Gd₃ScO₆ [No. 148]; r²SCAN; rms atomic displacement of gadolinium per Cartesian direction at 0 K 0.030 Å; rms atomic displacement of scandium per Cartesian direction at 0 K 0.040 Å; rms atomic displacement of oxygen per Cartesian direction at 0 K 0.055 Å
α-manganese(IV) oxide; r²SCAN+U; rms atomic displacement of manganese per Cartesian direction at 0 K 0.034 Å; rms atomic displacement of oxygen per Cartesian direction at 0 K 0.050 Å
C49 hafnium digermanide; r²SCAN; rms atomic displacement of hafnium per Cartesian direction at 0 K 0.030 Å; rms atomic displacement of germanium per Cartesian direction at 0 K 0.039 Å
LaSiF7 [P21/c]; r²SCAN; rms atomic displacement of lanthanum per Cartesian direction at 0 K 0.034 Å; rms atomic displacement of silicon per Cartesian direction at 0 K 0.042 Å; rms atomic displacement of fluorine per Cartesian direction at 0 K 0.065 Å
AlCr₅Se₈ [No. 216]; r²SCAN; rms atomic displacement of aluminum per Cartesian direction at 0 K 0.051 Å; rms atomic displacement of chromium per Cartesian direction at 0 K 0.044 Å; rms atomic displacement of selenium per Cartesian direction at 0 K 0.041 Å
samarium oxide fluoride (SmOF) [No. 166]; r²SCAN; rms atomic displacement of samarium per Cartesian direction at 0 K 0.030 Å; rms atomic displacement of oxygen per Cartesian direction at 0 K 0.053 Å; rms atomic displacement of fluorine per Cartesian direction at 0 K 0.059 Å
sodium iodate (NaIO₃) [No. 62]; r²SCAN; rms atomic displacement of sodium per Cartesian direction at 0 K 0.066 Å; rms atomic displacement of iodine per Cartesian direction at 0 K 0.039 Å; rms atomic displacement of oxygen per Cartesian direction at 0 K 0.067 Å
KSmHP₃O₁₀ [No. 2]; r²SCAN; rms atomic displacement of potassium per Cartesian direction at 0 K 0.071 Å; rms atomic displacement of samarium per Cartesian direction at 0 K 0.033 Å; rms atomic displacement of hydrogen per Cartesian direction at 0 K 0.127 Å; rms atomic displacement of phosphorus per Cartesian direction at 0 K 0.042 Å; rms atomic displacement of oxygen per Cartesian direction at 0 K 0.061 Å
ThIr3B2 [P6/mmm]; r²SCAN; rms atomic displacement of thorium per Cartesian direction at 0 K 0.030 Å; rms atomic displacement of iridium per Cartesian direction at 0 K 0.031 Å; rms atomic displacement of boron per Cartesian direction at 0 K 0.063 Å
LaBi₂O₄I [No. 123]; r²SCAN; rms atomic displacement of lanthanum per Cartesian direction at 0 K 0.033 Å; rms atomic displacement of bismuth per Cartesian direction at 0 K 0.031 Å; rms atomic displacement of oxygen per Cartesian direction at 0 K 0.058 Å; rms atomic displacement of iodine per Cartesian direction at 0 K 0.046 Å
BaSrAuAs [No. 216]; r²SCAN+rVV10; rms atomic displacement of barium per Cartesian direction at 0 K 0.041 Å; rms atomic displacement of strontium per Cartesian direction at 0 K 0.048 Å; rms atomic displacement of gold per Cartesian direction at 0 K 0.044 Å; rms atomic displacement of arsenic per Cartesian direction at 0 K 0.047 Å
RbAuO [I4/mmm]; r²SCAN; rms atomic displacement of rubidium per Cartesian direction at 0 K 0.051 Å; rms atomic displacement of gold per Cartesian direction at 0 K 0.037 Å; rms atomic displacement of oxygen per Cartesian direction at 0 K 0.062 Å